Crystal; Space group; System; Method; Remark; Result; expt.
tetragonal zinc(II) oxide (ZnO); No. 87; -; DFT-LDA; doubtful: it includes the strain energy of another functional's geometry; formation energy from the elements -1.59 eV per atom; ZnO (P63mc): formation enthalpy = -348 kJ/mol (298 K)
Mg4PtSi2; R-3m; (11-20) surface, 11.0 Å film; r2SCAN meta-GGA; -; DOS within ~0.2 eV of EF 0.426 states/eV per atom; -
trigonal As3 Ga1 In3 P1; No. 156; (11-20) slab, 4.2 Å thick film; HSE06 hybrid DFT; -; "average nearest-neighbor distance 2.483 angstrom; film thickness (nucleus to nucleus) 2.789 angstrom; minimum atomic pair distance r_min 2.404 angstrom"; -
triclinic Cd1 S2 Se4 Zn5; No. 1; Fe on the Zn site (Fe(Zn)) (site 5 of 5), sublattice concentration 1/10; DFT (PBEsol); -; theoretical gap between the highest occupied and lowest unoccupied levels 0.000 eV; -
tetragonal Mg1 Rh3 V2; No. 123; (101) slab, 10.9 Å thick film; HSE06 hybrid DFT; doubtful: it includes the strain energy of another functional's geometry; γ_surf 1.84 J/m^2; -
hexagonal As1 Be1 Li1; No. 186; (11-20) slab, 3.8 Å thick film; HISS; -; theoretical smallest valence-to-conduction band gap at the same k-point 1.988 eV; -
rhombohedral Al6 Ge1 Rh6 Si2; No. 148; -; DFT (PBEsol); -; bulk elastic modulus 177 GPa; -
rhombohedral Au1 Ni2 Sn4; No. 166; -; HSEsol; -; DOS within ~0.4 eV of EF 0.285 states/eV per atom; -
hexagonal In2 S1 Se1; No. 187; P on the Se site (P(Se)), 25% P doping; PBEsol+D3(BJ); doubtful; "cell spin magnetic moment 0.013 μ_B; largest local spin magnetic moment μ_spin 0.010 μ_B"; -
AgCu5P; P4/mmm; neutral Cu vacancy (11-fold site), 28-atom cell; HSE06 hybrid DFT; -; DOS within ~0.4 eV of EF 0.254 states/eV per atom; -
monoclinic Cd1 Mg3 S6 Zn2; No. 8; neutral vacant Mg site (Va(Mg)) (site 2 of 3), 36-atom simulation cell; r2SCAN meta-GGA; -; "theoretical widest gap in the density of states around EF 2.535 eV; theoretical gap between the highest occupied and lowest unoccupied levels 0.000 eV"; -
orthorhombic Ba1 Zn2; No. 74; -; DFT (PBEsol); -; DOS within ~0.4 eV of EF 0.672 states/eV per atom; -